- gaseous GaMe2(iPr-amd), name: (N,N'-diisopropylacetamidinato)dimethylgallium: ωB97M-V//ωB97X-D3(BJ) (remark: the ion is at best metastable) C 2p share of the extra electron's orbital in the relaxed anion 46 %, N 2p share of the extra electron's orbital in the relaxed anion 28 %, H 1s share of the extra electron's orbital in the relaxed anion 8 %, C 2s share of the extra electron's orbital in the relaxed anion 6 %, Ga 4p share of the extra electron's orbital in the relaxed anion 5 %, share of the extra electron's orbital in the relaxed anion that lies outside the free atoms' occupied shells 8 %
- the reaction CH3C(O)2CHCO* → CH3C(CH)(O)O* + CO* on Ir(100): rev-vdW-DF2 (remark: not checked against measurements) reaction energy (each species adsorbed separately) -0.51 eV
- alpha-quartz SiO2 (space group P3221), B on Si's site next to P on Si's site, net spin 1 μB at charge +1 and 0 μB at charge 0, in a metastable form at charge 0: DD-r2SCAN (remark: the carrier changes its orbital on the way; from an extrapolated curve; such barriers missed their lab check, and real ones can be far lower) classical capture barrier from the configuration-coordinate curves (hole capture at charge 0) 0.14 eV
- single Re atom on unsupported 1H-phase TaS2 monolayer with one substitutional O at an upper-face S site: rev-vdW-DF2 (remark: not checked against measurements) barrier to pass through the sheet from where it lands (from above) 3.05 eV, barrier to pass through the sheet from where it lands (from below) 3.56 eV
- H transfer from adsorbed CH2OH to the Si/Ti-terminated C54-TiSi2(131) surface (unit cell with a < b < c) to give CHOH* and H*: r2SCAN+rVV10//rev-vdW-DF2 (remark: not checked against measurements) reaction energy (each species adsorbed separately) 0.31 eV
- the second transition state in the aqueous cleavage of the Si-O bond of Si(C6H5)(OH)2-OSiH3 (a cluster model of a low-k film or a silane's monolayer) by HF2⁻, 3 further explicit waters, etchant at 1 mol/L, associative path; at this point: H transfer: ωB97M-V/SMD//B3LYP-D4 Si-O Wiberg bond order (bond to the leaving group) 0.41, intrinsic atomic orbital charge on the central Si 1.82 e, intrinsic atomic orbital charge on the leaving O -0.91 e
- gas-phase abstraction Ir(acac)(cod) + CH3 → Ir(CH3C(O)CHC(CH2)O)(cod) + CH4, acac: acetylacetonate, cod: 1,5-cyclooctadiene: ωB97X-D3(BJ) C-H distance (reacting bond in the first reactant) 1.10 Å, C-H Mayer bond order (reacting bond in the first reactant) 0.95, Hirshfeld charge on the Ir in the first reactant 0.20 e, Hirshfeld charge on the C at the reaction site in the first reactant -0.11 e
- amorphous In-Zn mixed oxide with a molar In-to-Zn ratio of 1:2, Zn atom (bonded to 4 O; 3.97 Å from the defect) at an O vacancy holding one H (charge +1; as H on metal; the missing O was bonded to 4 Zn; nearest metals Zn at 1.8 Å, Zn at 1.8 Å, Zn at 2.0 Å, Zn at 2.4 Å and Zn at 3.1 Å): LAK on r2SCAN geometries (remark: such values missed their lab check; a learned potential made the glass) quadrupole coupling C_Q of ⁶⁷Zn 16.7 MHz
- Co_W+O_Se complex, two substituents on neighbouring sites, in isolated free-standing monolayer 2H-WSe2: HSE (remark: such values missed their lab check) transition level above valence band (+1/0) 0.17 eV, transition level below conduction band (+1/0) 1.90 eV, transition level relative to the vacuum level (+1/0) -5.30 eV, transition level above valence band (0/-1) 1.17 eV, transition level below conduction band (0/-1) 0.91 eV, transition level relative to the vacuum level (0/-1) -4.31 eV
- (2×1)-reconstructed Si(100) surface with one Si–OH and one Si–H per dimer, all Si–OH on the same side of the row, surface Si atom (bonded to O and 2 Si, and to C of the adsorbate; 1.4 Å below the adsorbate-free surface's top heavy atom) beside reacted CH2 (inserted into a surface Si-Si bond), surface coverage 0.85 nm⁻²: PBEsol ΔSCF on r2SCAN+rVV10 geometries (remark: the surface is metastable, as it has a lower form; other products may be lower) core-level Si 2p3/2 binding energy (from the vacuum level of the adsorbate-free surface, calibrated to one measured line) 104.73 eV, core-level Si 2p3/2 binding-energy shift (relative to the substrate's own line) 1.02 eV
- amorphous Si44O66 (SiOₓ, x = 1.5), reaction Si-O + H2 → Si-H + H-O of one molecule with one Si-O bond, at one 1.65 Å bond picked for a low product, with the attacked Si bonded to 2 O and 2 Si, and the leaving O to 2 Si at an angle of 153° to the bond, in the product: r2SCAN+rVV10 (remark: the glass is a bond-switching model) distance from the attacked Si to the leaving O 3.02 Å, distance from the attacked Si to the molecule's attacking H 1.48 Å, distance from the molecule's attacking H to the transferred H 2.95 Å, distance from the leaving O to the transferred H 0.97 Å
- interstitial Si near the interface of SiO2 on Si(001) (model 3), 5.4 Å into the Si from interface 1, bonded to 4 Si at charge +2, bonded to 4 Si at charge -1, Fermi level at the VBM of Si, against Si: HSE (remark: one site in one model; the defect moves or rebonds away from this site; not checked against measurements) formation energy (charge 0) 4.00 eV, formation energy (charge -1) 5.24 eV